an O vacancy near the interface of amorphous HfO2 on amorphous Al2O3 (0.9 Å into the amorphous Al2O3 from interface 1) was studied in HSE06 (remark: one site in one model; shallow levels aren't counted; a lower structure may be missing), where its thermodynamically stable charge state with E_F at the valence band maximum of amorphous HfO2 equals 2 e and its stable charge state at the CBM of amorphous HfO2 equals 0.00 e.